Simulation summary

Crystal	Case	Theory	Remark	Result
3C-silicon carbide	V_Si–O_C complex, 3C polytype, charge +1, spin 3/2, about C3v symmetry, nucleus: Si with 4 C at 1.85 to 1.89 Å, 1.85 Å from the atom with the most spin, mean of 3 alike	HSE06	a state with opposed spins is lower; not HSE06's ground state	local spin population from Voronoi analysis 0.009 electrons; PAW-sphere s spin population of the atom -0.004 electrons; local p-channel spin population (PAW-sphere projection) -0.009 electrons; integrated d spin density inside the atomic PAW sphere 0.012 electrons
the gas-phase dissociative ionization e⁻ + CF3OH → CF3O⁺ (much stretched) + H + 2 e⁻	parent molecule: trifluoromethanol	ωB97M-V//ωB97X-D3(BJ)	DFT may falsely share the charge between the ion's pieces	reaction threshold energy from thermochemistry at 0 K 17.78 eV
melt-quenched amorphous InGaZnO4 (quench rate 270 K/ps)	O atom (bonded to 2 In and 2 Zn; 3.59 Å from the defect) at an O vacancy holding one H (charge +1; as H on metal; the missing O was bonded to 1 In and 3 Zn; nearest metals Zn at 1.9 Å, Zn at 2.3 Å, In at 2.6 Å, Zn at 2.9 Å and Ga at 3.2 Å)	r²SCAN	not checked against measurements; a learned potential made the glass; includes a lasting rearrangement of the glass; without the cell's charged background, about 0.2 eV higher per unit of positive charge; with the core hole its sign may differ	initial-state O 1s binding energy relative to the average for oxygen in the defect-free film -0.11 eV; initial-state O 1s core-level binding energy shift relative to the same atom in the defect-free structure -0.12 eV
a-Si3N4 with 4.3 NH2/nm² and 4.3 NH/nm²	reaction N-H* + MoOF4 → N-MoOF3* + HF, 1.16 nm² cell	rev-vdW-DF2//r²SCAN+rVV10	not checked against measurements; its edge-sharing tetrahedra may be unusually reactive; one patch of a glass that a learned potential made; the slab has a lower form	reaction energy with the products still adsorbed, referenced to the separated reactants -0.85 eV; ΔE_rxn (separated reactants → separated products) -0.32 eV; reaction energy from the separated reactants to the separated products, with the surface annealed -0.50 eV; energy required to desorb the gaseous product 0.54 eV